{"formula": "Rb4La3ScSe8", "sg": "No. 166", "xc": "r2SCAN+rVV10", "in-plane (ab) hole effective mass [mₑ]": 0.71, "c-axis hole effective mass [mₑ]": 3.6}
{"formula": "Rb2Tl2PdO6", "sg": "C2/m", "xc": "r2SCAN", "hole effective mass along [010] [mₑ]": 1.7, "effective mass of holes at 16° to the a-axis [mₑ]": 2.1, "m* of holes at 16° from the normal to (001) [mₑ]": 5.6}
{"formula": "C9H7BN10", "sg": "No. 2", "xc": "r2SCAN+rVV10", "effective mass of holes at an angle of 13° to [1−10] [mₑ]": 9.9, "effective mass of holes at an angle of 9° to [110] [mₑ]": 14, "m* of holes at 13° from the normal to (001) [mₑ]": 27}
{"formula": "K2AgSb", "sg": "Cmcm", "xc": "r2SCAN+rVV10", "c-axis hole effective mass [mₑ]": 1.9, "hole effective mass along the a axis [mₑ]": 1.9, "hole effective mass along [010] [mₑ]": 2.2}
{"formula": "Ba4MgSi2N6", "sg": "No. 70", "xc": "r2SCAN", "hole effective mass along [010] [mₑ]": 1.5, "hole effective mass along the a axis [mₑ]": 1.8, "c-axis hole effective mass [mₑ]": 4.9}
{"formula": "SrCa2WN4", "sg": "No. 31", "xc": "r2SCAN", "hole effective mass along the a axis [mₑ]": 2.1, "c-axis hole effective mass [mₑ]": 2.4, "hole effective mass along [010] [mₑ]": 7.0}
{"formula": "RbNaAgF6", "sg": "No. 5", "xc": "r2SCAN", "effective mass of holes at an angle of 10° to [10−1] [mₑ]": 26}
{"formula": "RaSrTe2", "sg": "No. 166", "xc": "r2SCAN+rVV10", "in-plane (ab) hole effective mass [mₑ]": 0.76, "c-axis hole effective mass [mₑ]": 0.71}
{"formula": "MnGeO4", "sg": "No. 65", "xc": "r2SCAN+U", "hole effective mass along [010] [mₑ]": 1.2, "c-axis hole effective mass [mₑ]": 1.7, "hole effective mass along the a axis [mₑ]": 2.0}
{"formula": "Na2NiZr(P2O7)2", "sg": "No. 1", "xc": "r2SCAN+U", "hole mass mh at 6° off the b-axis [mₑ]": 7.8, "effective mass of holes at an angle of 27° to [101] [mₑ]": 49}
{"formula": "CsK2CdH5", "sg": "No. 140", "xc": "r2SCAN", "in-plane (ab) hole effective mass [mₑ]": 3.3, "c-axis hole effective mass [mₑ]": 0.62}
{"formula": "MnS (manganese sulfide)", "sg": "No. 38", "xc": "r2SCAN", "hole effective mass along the a axis [mₑ]": 0.48, "c-axis hole effective mass [mₑ]": 5.0, "hole effective mass along [010] [mₑ]": 20}
{"formula": "HgNp(SO4)2", "sg": "No. 164", "xc": "r2SCAN+rVV10", "in-plane (ab) hole effective mass [mₑ]": 4.1, "c-axis hole effective mass [mₑ]": 5.6}
{"formula": "K2YPuTe4", "sg": "No. 10", "xc": "r2SCAN+rVV10", "hole effective mass along [010] [mₑ]": 0.30, "effective mass of holes at 4° to the a-axis [mₑ]": 0.97, "m* of holes at 4° from the normal to (001) [mₑ]": 3.9}
{"formula": "KVO(AsO4)", "sg": "No. 33", "xc": "r2SCAN+U", "c-axis hole effective mass [mₑ]": 12, "hole effective mass along the a axis [mₑ]": 18, "hole effective mass along [010] [mₑ]": 29}
{"formula": "MnNbF6", "sg": "No. 2", "xc": "r2SCAN+U", "hole effective mass at 13 degrees from the crystallographic c direction [mₑ]": 15, "hole effective mass at 37° from the normal to the ac plane [mₑ]": 23}
{"formula": "CsBiBrF3", "sg": "No. 12", "xc": "r2SCAN", "hole effective mass at 4 degrees from the crystallographic c direction [mₑ]": 2.6, "hole effective mass along [010] [mₑ]": 3.6, "effective mass of holes at 4° to the bc-plane normal [mₑ]": 32}
{"formula": "C14H15IO4S", "sg": "P-1", "xc": "r2SCAN+rVV10", "effective mass of holes at 11° to the a-axis [mₑ]": 3.0, "hole effective mass at 23° from the normal to the ac plane [mₑ]": 21, "effective mass of holes at an angle of 20° to [1−1−1] [mₑ]": 47}
{"formula": "Tl3NiMn2Cl9", "sg": "No. 164", "xc": "r2SCAN+U", "in-plane (ab) hole effective mass [mₑ]": 2.7, "c-axis hole effective mass [mₑ]": 34}
{"formula": "CeTh2N4", "sg": "No. 55", "xc": "r2SCAN", "c-axis hole effective mass [mₑ]": 1.2, "hole effective mass along the a axis [mₑ]": 1.6, "hole effective mass along [010] [mₑ]": 2.4}
{"formula": "CsRbY2S4", "sg": "No. 187", "xc": "r2SCAN+rVV10", "in-plane (ab) hole effective mass [mₑ]": 0.84, "c-axis hole effective mass [mₑ]": 20}
{"formula": "La3NiGaS7", "sg": "No. 173", "xc": "r2SCAN", "in-plane (ab) hole effective mass [mₑ]": 4.5, "c-axis hole effective mass [mₑ]": 3.5}
{"formula": "CaBiIn2O6", "sg": "No. 146", "xc": "r2SCAN", "in-plane (ab) hole effective mass [mₑ]": 7.3}
{"formula": "Pb4SeS3", "sg": "R-3m", "xc": "r2SCAN+rVV10", "in-plane (ab) hole effective mass [mₑ]": 0.15, "c-axis hole effective mass [mₑ]": 0.16}
{"formula": "PbHg2UO6", "sg": "No. 148", "xc": "r2SCAN", "in-plane (ab) hole effective mass [mₑ]": 2.0, "c-axis hole effective mass [mₑ]": 2.2}
{"formula": "PbCo2F8", "sg": "No. 121", "xc": "r2SCAN+U", "in-plane (ab) hole effective mass [mₑ]": 1.7, "c-axis hole effective mass [mₑ]": 4.2}
{"formula": "Sr2TiO3F2", "sg": "P4/nmm", "xc": "r2SCAN", "in-plane (ab) hole effective mass [mₑ]": 1.0}
{"formula": "C9H12ClN3O3Zn", "sg": "No. 2", "xc": "r2SCAN+rVV10", "hole mass mh at 10° off the b-axis [mₑ]": 2.9, "m* of holes at 8° from the normal to (001) [mₑ]": 11, "effective mass of holes at 8° to the bc-plane normal [mₑ]": 43}
{"formula": "KLiMgO2", "sg": "No. 12", "xc": "r2SCAN", "c-axis hole effective mass [mₑ]": 2.4, "hole effective mass along [010] [mₑ]": 7.3, "hole effective mass perpendicular to the bc plane [mₑ]": 9.4}
{"formula": "C5H4O2S3", "sg": "No. 14", "xc": "r2SCAN+rVV10", "hole effective mass along [010] [mₑ]": 4.1, "hole effective mass at 12 degrees from the crystallographic c direction [mₑ]": 9.9, "effective mass of holes at 12° to the bc-plane normal [mₑ]": 22}
{"formula": "SrRhNpO6", "sg": "No. 163", "xc": "r2SCAN", "in-plane (ab) hole effective mass [mₑ]": 2.8, "c-axis hole effective mass [mₑ]": 3.0}
{"formula": "Cs3H2Br", "sg": "No. 164", "xc": "r2SCAN+rVV10", "in-plane (ab) hole effective mass [mₑ]": 1.5, "c-axis hole effective mass [mₑ]": 6.1}